Calculated properties

tetragonal Ba3SiO5 (001) covered by tetragonal SnO (001), coincidence cell 2; r2SCAN+rVV10; work of separation: 0.445 J/m²; shortest distance across: 2.10 Å; interface dipole: 3.69 eV
eta-carbide-type Hf4Ni2O; r²SCAN; mass that the first step takes up as Mg: 1.9 %
Pb3Cd4Te5F4 (space group P-4m2); r2SCAN+rVV10; density: 6.88 g/cm³; energy above competing phases: 51 meV/atom; cohesive energy: 3.14 eV/atom
tetragonal Hf3Te2 (001)/cubic AlAs (100) interface; r2SCAN+rVV10 with HSE06 band edges (remark: this method failed a lab check: a barrier's change between two metals on one substrate); electron barrier: 1.07 eV; hole barrier: 0.906 eV
tetragonal PdSe (100) covered by tetragonal In (001); r2SCAN+rVV10; shortest distance across: 2.64 Å; interface dipole: -1.10 eV
tetragonal IrO2 (110)/cubic BeS (110) interface; r2SCAN+rVV10 with HSE06 band edges (remark: this method failed a lab check: a barrier's change between two metals on one substrate); electron barrier: 1.89 eV; hole barrier: 2.18 eV
cubic KF (100)/cubic K3OI (100) interface; r2SCAN+rVV10 with HSE06 band edges; valence offset (film less substrate): -5.14 eV; conduction offset (film less substrate): 0.905 eV
VN (100)–WSe2 monolayer interface; r2SCAN+rVV10 with HSE06 band edges (remark: this method failed a lab check: a barrier's change between two contacts, against spectra); electron barrier: 0.437 eV; hole barrier: 1.31 eV
Hf3ZnN (space group Pm-3m, #221), (111) slab; r²SCAN; surface energy: 2.0 J/m²
F-43m ZnSe(110) on P-4m2 InGaP2(100) [zincblende (110)]; r2SCAN+rVV10; work of separation: 1.44 J/m²; shortest distance across: 2.32 Å; interface dipole: -0.158 eV
Ho2PtAl3 (space group R-3m, #166); r²SCAN (remark: 4f moments left out); magnetic moment: 0.0 μB per atom
orthorhombic Ta3N5 (110) covered by orthorhombic AlGaN2 (100) [wurtzite (11-20)]; r2SCAN+rVV10; work of separation: 1.98 J/m²; shortest distance across: 1.86 Å; interface dipole: 0.267 eV
P4/nmm ZrS(001) on P63mc AlN(10-10); r2SCAN+rVV10; shortest distance across: 2.13 Å; interface dipole: -0.278 eV
trigonal Ho2O2Se (0001) covered by cubic LiF (100); r2SCAN+rVV10; work of separation: 0.534 J/m²; shortest distance across: 2.04 Å; interface dipole: -1.04 eV
orthorhombic Bi2O2S (021)/orthorhombic PbBr2 (001) interface; r2SCAN+rVV10 with HSE06 band edges; valence offset (film less substrate): 0.945 eV; conduction offset (film less substrate): -1.23 eV
Nb (110) coating on TaN-terminated ε-Fe2N-type Ta2N (11−21); r2SCAN+rVV10; work of separation: 4.21 J/m²; work of adhesion (at most twice the metal's surface energy): 4.21 J/m²; contact angle: 45.6 degrees; spacing: 2.19 Å
NaCdZnAlS4 (space group I-4, #82); r²SCAN; shear modulus: 19 GPa; Young's modulus: 52 GPa
tetragonal BAsO4 (100) covered by cubic ScF3 (110); r2SCAN+rVV10; work of separation: 0.879 J/m²; shortest distance across: 1.41 Å; interface dipole: 0.982 eV
tetragonal RuO2 (110)/cubic Li2Te (110) interface; r2SCAN+rVV10 with HSE06 band edges (remark: this method failed a lab check: a barrier's change between two metals on one substrate); electron barrier: 2.72 eV; hole barrier: 0.198 eV
Fm-3m HfN(100) on P63mc BeO(10-10), fit 2; r2SCAN+rVV10 with HSE06 band edges (remark: this method failed a lab check: a barrier's change between two metals on one substrate); electron barrier: 3.40 eV; hole barrier: 6.20 eV
Ti7C3 (space group R-3m, #166); r²SCAN; shear modulus: 69 GPa; Young's modulus: 178 GPa
P4/mbm Ta3B2(100) on P42/mnm SnO2(110); r2SCAN+rVV10; shortest distance across: 1.46 Å; interface dipole: -1.50 eV
hexagonal BeO (10-10) covered by hexagonal AuSn (10-11); r2SCAN+rVV10; shortest distance across: 2.46 Å; interface dipole: 0.485 eV
InSe (0001) [P6_3/mmc] covered by tetragonal MgF2 (101); r2SCAN+rVV10; work of separation: 0.228 J/m²; shortest distance across: 2.98 Å; interface dipole: 0.326 eV